## reaction TiCp2(NH)* → TiCp(NH)* + (Cp)* on N/Ti-terminated TiN(100)
RPBE//rev-vdW-DF2 results
remark: this method puts whole depositions too far uphill
ΔEr (each adsorbed species calculated separately): -0.14 eV

## aqueous WO2(OH)-OWO2OH + H3PO4 reaction (W–O cleavage, WO3 cluster model), 6 further explicit waters, etchant at 1 mol/L, a path on which the metal first binds the new group
PBE0-D3(BJ)/SMD//B3LYP-D4 results
remark: this method missed its lab check; the vibrations don't confirm a saddle; includes the metal's uptake of water; the metal may hold too few waters; forms with a further bridge, which can be much lower, were left out
Gibbs energy at 25 °C of the second transition state, where the tungsten–oxygen bond breaks, referenced to infinitely separated reactants: -3.3 kJ/mol

## WC (P-6m2), Ir migration by the vacancy mechanism, on C's site, paired with a vacancy of C, rich limits set by the pure elements or spontaneous vacancies, ignoring other compounds
DFT-r2SCAN results
remark: this method missed its lab check; diffusion in real samples may be far faster
W-rich activation energy for diffusion via equilibrium vacancies: 4.96 eV
C-rich activation energy for diffusion via equilibrium vacancies: 5.42 eV

## pristine W(100), one impact of a neutral 25 eV He atom, incident along the normal, on a line that passes 1.16 Å from W at the top and 1.63 Å from W at the top, slab at 0 K
r²SCAN molecular dynamics results
remark: not checked against measurements; a longer run might end differently; one trajectory, not a mean
relaxed depth of the retained He under the host's uppermost atom, negative when above: 2.2 angstrom
distance from the He that stays to the nearest W atom (after relaxing): 1.75 Å
number of unrestored bonds in the slab between the remaining atoms, after relaxing: 1
post-relaxation number of new bonds between the remaining slab atoms: 0.00

## gas-phase reaction of RuCl4 with (CH3)3CNH2 to form Ru((CH3)3CNH)Cl3 by proton transfer and HCl elimination
transition-state theory with Eckart tunneling on r²SCAN-D4//ωB97X-D3(BJ) results
remark: the same calculation in ωB97M-V missed its lab check on rates; a ground state's spin is unsure
log10 rate constant (cm3 molecule-1 s-1, 100 °C, high-P limit): -18.7
log10 rate constant (cm3 molecule-1 s-1, 200 °C, high-P limit): -17.9
log10 rate constant (cm3 molecule-1 s-1, 300 °C, high-P limit): -17.3
log10 rate constant (cm3 molecule-1 s-1, 400 °C, high-P limit): -16.9

## clean AlN(10-10), ordered monolayer of the alcohol C10H5F17O (R-OH → RO* + H*, R = 1H,1H,2H,2H-perfluorodecyl, H* on a surface anion), 2.16 molecules per nm², 1 per cell
r²SCAN+rVV10 on rev-vdW-DF2 geometries results
remark: not checked against measurements
grafting energy per molecule from the vapour onto the ungrafted surface (favourable when negative): -4.40 eV

## diamond-cubic Ge (Fd-3m), interstitial H, at the measured lattice, charge 0, spin 1/2, about D3d symmetry, nucleus: Ge with 4 Ge at 2.45 Å, 6.95 Å from the atom with the most spin, mean of 6 alike
DD-PBE0 on HSE06 geometries results
remark: this charge is never the stable one; probably depends on the cell's size; the isotropic part lacks core polarization
a_iso(⁷³Ge): -5.96 MHz
anisotropic ⁷³Ge hyperfine coupling constant b (A∥ = a + 2b): -0.04 MHz

## Si dangling bond (backed by two O and one Si) with added NH2 near the interface of SiO2 on Si0.75Ge0.25(110) strained to Si, 1.4 Å into the amorphous SiO2 from interface 1
DFT-HSE06 results
remark: one site in one model
total spin magnetisation in charge state 0: 0.00 μ_B

## gallium zinc oxide (amorphous, 1 Ga per 1 Zn), O atom (neighbours Ga at 1.81 Å (which has 4 O), Zn at 1.93 Å (4 O), Zn at 1.98 Å (5 O); 3.11 Å from the defect) at an O vacancy holding one H (charge -1; as H on metal; the missing O was bonded to 2 Ga and 1 Zn; nearest metals Zn at 1.7 Å, Ga at 1.9 Å, Zn at 2.5 Å, Zn at 3.0 Å and Ga at 3.1 Å)
HSE06 ΔSCF on r²SCAN geometries results
remark: not checked against measurements; a learned potential made the glass; metals trap two of the electrons; includes a lasting rearrangement of the glass; without the cell's charged background, about 0.2 eV higher per unit of positive charge
O 1s core-level binding energy shift relative to the O average in the defect-free film: -0.67 eV

## gaseous CaF, name: calcium monofluoride
binary-encounter-Bethe (BEB) theory on G0W0 levels//ωB97X-D3(BJ) results
remark: not checked against measurements
total electron-impact ionization cross section Q_ion(8 eV): 1.08 Å²
total electron-impact ionization cross section Q_ion(10 eV): 1.96 Å²
total electron-impact ionization cross section Q_ion(12 eV): 2.55 Å²
total electron-impact ionization cross section Q_ion(15 eV): 3.37 Å²
total electron-impact ionization cross section Q_ion(20 eV): 4.34 Å²
total electron-impact ionization cross section Q_ion(30 eV): 5.18 Å²

## monoclinic HfO2 (P21/c), Mg on Hf's site next to Y on Hf's site, charge 0, spin 1/2, about C1 symmetry, nucleus: Y with 7 O at 2.16 to 2.39 Å, part of the defect, 3.23 Å from the atom with the most spin
DFT-HSE06 results
integrated spin magnetization in the atom's Voronoi volume: 0.003 electrons
PAW-sphere p spin population of the atom: 0.002 electrons
d-orbital spin population in the atom's PAW sphere: 0.002 electrons
atomic f spin population ρf (PAW sphere): 0.001 electrons

## SiCl4 adsorbed on the C6H6-precovered, Si-terminated C54-TiSi2(111) surface (1.7 C6H6/nm²), 1.82 nm² cell
rev-vdW-DF2 results
adsorbate net charge from Bader charge analysis: -0.05 e
adsorbate-induced work function change: -0.02 eV
ω_max of the adsorbate (harmonic): 591 cm⁻¹

## amorphous In-Ga-Zn oxide (In:Ga:Zn = 5:1:6), O atom (bonded to 2 In and 2 Zn; 3.42 Å from the defect) at an O vacancy with one H 2.5 Å away (charge -1; as H on metal; the missing O was bonded to 2 In and 2 Zn; the metals nearest to the vacant site are In at 1.6 Å, In at 1.9 Å, In at 2.5 Å, Zn at 2.5 Å and Zn at 2.8 Å)
DFT-r2SCAN results
remark: such values missed their lab check; a learned potential made the glass; it may ionize in a larger cell; metals trap two of the electrons, and in HSE06 such forms are almost never as stable as charge +1; includes a lasting rearrangement of the glass
oxygen-17 quadrupolar coupling C_Q: 3.81 MHz
EFG asymmetry parameter η: 0.33

## amorphous InGaZnO4, reaction In-O + H2 → In-H + H-O of one molecule with one In-O bond, at one 2.2 Å bond picked for a low transition state, with the attacked In bonded to 5 O, and the leaving O to 2 Zn and 2 In at angles of 103°, 104° and 105° to the bond
rev-vdW-DF2 on r²SCAN+rVV10 geometries results
remark: barely checked against measurements; a learned potential made the glass; other bonds change too; probably about 0.2 eV too low, to judge by coupled cluster on molecules; the search is unsure in glasses with a metal; reducing the cations instead may be far more favourable; includes a lasting rearrangement of the glass
reaction barrier measured from the free molecule and the empty glass: 1.04 eV

## Ge diffusion along the Σ7 (21-30)[0001] symmetric tilt grain boundary in hcp Ru
DFT-r2SCAN results
remark: this method missed its lab check
energy barrier for migration along [0001] of the pair formed by Ge on a Ru site and a Ru vacancy: 2.25 eV
energy barrier for migration along [4-510] of the pair formed by Ge on a Ru site and a Ru vacancy: 2.69 eV
germanium interstitial or interstitialcy migration barrier in the [0001] direction: 0.98 eV

## the reaction cyclo[CH(SiH3)CHCHCHCH]* → cyclo[CH(SiH2)CHCHCHCH]* + H* on Mo/Si-terminated tetragonal MoSi2(110)
optB88-vdW//rev-vdW-DF2 results
remark: the same calculation in rev-vdW-DF2 missed its lab check; an earlier saddle may be higher
activation barrier relative to the adsorbed reactant: 0.21 eV
transition-state energy referenced to the vapor-phase reactant: -2.03 eV

## dissociation of adsorbed AlFI into AlF* and I* on Al-terminated Ni2Al3(10-11)
rev-vdW-DF2 results
remark: this method missed its lab check
activation barrier relative to the adsorbed reactant: 0.27 eV

## indium gallium oxide (amorphous, 1 In per 2 Ga), O atom (neighbours Ga at 1.88 Å (which has 3 O), Ga at 1.96 Å (5 O), Ga at 2.13 Å (6 O), In at 2.30 Å (6 O); 3.51 Å from the defect) at an O vacancy holding one H (charge 0; as H on metal; the missing O was bonded to 1 In and 2 Ga; nearest metals Ga at 1.8 Å, Ga at 1.9 Å, In at 2.5 Å, In at 3.3 Å and Ga at 3.4 Å)
HSE06 on r²SCAN geometries results
remark: a learned potential made the glass; this form is never the stable one in HSE06
local s spin magnetization inside the PAW sphere: 0.006 electrons
atomic p spin population (PAW sphere): 0.045 electrons

## gallium zinc oxide (amorphous, 2 Ga per 1 Zn), O atom (bonded to 2 Ga and 1 Zn at 1.79 to 1.96 Å), defect-free, quenched sample 3
DFT-r2SCAN results
remark: such values missed their lab check; a learned potential made the glass; the sign means little, as η is near 1
oxygen-17 quadrupolar coupling C_Q: 4.39 MHz
EFG asymmetry parameter η: 0.99

## La/H co-substituted polar orthorhombic Hf0.5Zr0.5O2, La at 3.12% of the cation sublattice and H at 1.56% of the anion sublattice, stress-free, one quasi-random Zr16Hf15LaO63H cell, uniform polarization reversal with the polar and spacer layers swapping roles
DFT-PBEsol results
remark: not checked against measurements
energy of the switched state relative to the initial state, with the dopant sites unchanged: 13.7 meV per formula unit
Ps along c (ΔP/2): 52.3 μC cm⁻²

## bare Ti(0001), O atom (in C2H3O; bonded to C, and to 3 Ti of the surface) of reacted acetic acid (split into C2H3O (on Ti) and OH (on Ti)), coverage 0.84 per nm²
RPBE ΔSCF on r²SCAN+rVV10 geometries results
remark: its lab check passed, but had no case like this; other products may be lower
O 1s binding energy (referenced to the Fermi level, calibrated to one measured line): 532.19 eV

## zinc-blende GaP (F-43m), Ge on P's site, charge 0, spin 1/2, about C1 symmetry, nucleus: Ge with 4 Ga at 2.38 to 2.52 Å, part of the defect and with the most spin
r²SCAN on HSE06 geometries results
remark: sensitive to the k-mesh; the isotropic part lacks core polarization
a_iso(⁷³Ge): 5.33 MHz
anisotropic ⁷³Ge hyperfine coupling constant b (A∥ = a + 2b): -13.3 MHz

## grain-boundary diffusion of Nb along the Σ11 (113)[1-10] symmetric tilt boundary of fcc Ir
RPBE results
remark: the same calculation in r2SCAN missed its lab check
energy change on segregation from the lowest-energy site in bulk Ir (negative if energetically favourable): -0.09 eV

## GaAl7N8 (No. 8), Gd replacing Ga, an ordered alloy, in the growth that favours it most, with chemical potentials relative to the elements of -2.37 eV for Gd and -0.03 eV for Ga
r²SCAN with HSE06 band edges + a polaron self-interaction correction results
remark: not converged with the cell's size; the guest's 4f shell is frozen; not checked against measurements
formation energy E_f of the defect with charge +1 for a Fermi level at the top of the valence band: 1.88 eV